Calculated properties

Compound	Symmetry	Case	Theory	Remark	net magnetic moment μ [μ_B/atom]
Fe9 Lu1 Y2	R-3m	-	DFT-PBEsol	-	1.21
UPdSb2	P4/nmm	-	BLYP	-	0.00
Mn2 Se6 Ti1	P-3m1	-	mBEEF	-	0.67
Mn4AlC2As	P-6m2	spins ferromagnetic	DFT-PBEsol	-	0.79
Ir5 Mn2 Rh5	Pmmm	-	DFT-r2SCAN	-	0.36
Co1 Pd4 Y5	P4/mmm	-	DFT-HSE06	-	0.08
Co3 Ni2 Pd2	R3m	-	DFT-r2SCAN	-	1.12
C12H12Cl4CuN2	P-1	-	rVV10	-	0.03
Ga5 Mn2 Sc1	I4/mmm	spins alternating (101) planes	DFT-r2SCAN	-	0.00
Hf2 S10 Sn1 V2	P-3m1	on the lattice of Hf2SnV2Se10	DFT-r2SCAN	-	0.13
Co2 Nb1 V3	P4/mmm	-	SCAN+rVV10	-	0.55
stannite CuMn2InSe4	-	-1% uniaxial strain along [110]	vdW-DF-C09	-	0.00
copper aluminate spinel	-	-1% uniaxial strain along [001]	r2SCAN+SOC	-	0.14
Au1 Co4 Ta1	F-43m	spins alternating (001) planes	DFT-r2SCAN	doubtful	0.00
Ge1 Mn1 Zr1	P-62m	spins parallel	AM05	-	0.78
SrMnBi2	I-4m2	at 6 GPa	r2SCANh	-	0.00
Fe1 Hf2 In1	P4/mmm	-	PBEsol+SOC	-	0.00
nickel trichloride (NiCl3)	R-3c	-	DFT-r2SCAN	-	0.25
C2 Fe1 Sc1	Amm2	+0.8% biaxial strain in the (001) plane	DFT (LDA)	-	0.17
TiZrVTe6	Cm	+0.8% biaxial strain in the (001) plane	MS-PBEl	-	0.20
ScPtCo2	P4/mmm	spins up-up-down-down	DFT-HSE06	-	0.00
Ag2 Mn1 Sb2 Se6	C2/m	-	EV93	-	0.36
RuFe2ZnC	P4/mmm	+3.6% uniaxial strain along [001]	mBEEF	-	0.83
Co1 Ir1 Mn1 Sn1	F-43m	-2% uniaxial strain along [110]	DFT-PBEsol	-	1.25